Calculated properties

According to r²SCAN, Pt (Fm-3m) has a density of states within about 0.2 eV of the Fermi level of 1.773 states/eV per atom, a mean Fermi velocity of 4.275 10⁵ m/s, a shear modulus (Hill average) of 52.81 GPa, a Young's modulus (Hill average) of 148.6 GPa, an elastic constant C11 of 319.2 GPa and an elastic constant C12 of 237.9 GPa. Measurements on it find a shear modulus of 64.2 GPa (pure, drawn), a Young's modulus of 168 GPa (293 K), a C11 of 346.7 GPa (fcc, 298 K) and a C12 of 250.7 GPa (cubic, single crystal).